Calculated properties

According to DFT (r2SCAN), AuBiO2 (gold bismuth oxide) in P63/mmc, hexagonal has an onset of strong absorption (10 per μm) of 2.538 eV, a reflectance at 589 nm of 23.34 %, a refractive index at 589 nm of 2.868, an extinction coefficient at 589 nm of 0.053, a refractive index at 193 nm of 1.966 and an extinction coefficient at 193 nm of 1.583.
According to DFT (PBEsol), Mg2Hg2Se3S in Pm has an onset of strong absorption (10 per μm) of 1.916 eV, a reflectance at 589 nm of 25.82 %, a refractive index at 589 nm of 2.943, an extinction coefficient at 589 nm of 0.568, a refractive index at 193 nm of 2.166 and an extinction coefficient at 193 nm of 1.707.
According to hybrid DFT (HSE06), BaZrV2O8 (barium zirconium vanadium oxide) in P-3m1, trigonal has an onset of strong absorption (10 per μm) of 4.895 eV, a reflectance at 589 nm of 10.76 %, a refractive index at 589 nm of 1.976, an extinction coefficient at 589 nm of 0.000, a refractive index at 193 nm of 2.223 and an extinction coefficient at 193 nm of 1.015.
At the DFT (PBEsol) level, CaSnO3 (calcium tin oxide) in P4/mbm, tetragonal shows an onset of strong absorption (10 per μm) of 3.753 eV, a reflectance at 589 nm of 14.29 %, a refractive index at 589 nm of 2.216, an extinction coefficient at 589 nm of 0.000, a refractive index at 193 nm of 2.448 and an extinction coefficient at 193 nm of 1.167.